Calculated properties

* cubic diamond (carbon), beryllium at a substitutional site next to beryllium at a substitutional site, lowest-energy configuration for each charge state: r2SCAN lowest principal value of the elastic dipole (positive if it expands the crystal) (charge -2, Fermi level at the valence band top) 5.2 eV, middle principal value of the elastic dipole (positive if it expands the crystal) (charge -2, Fermi level at the valence band top) 29.8 eV, highest principal value of the elastic dipole (positive if it expands the crystal) (charge -2, Fermi level at the valence band top) 29.8 eV